First-principles data

At the DFT (PBEsol) level, cubic Cu3Mg3P4 (space group P-43m) shows a density of states within about 0.2 eV of the Fermi level of 0.515 states/eV per atom.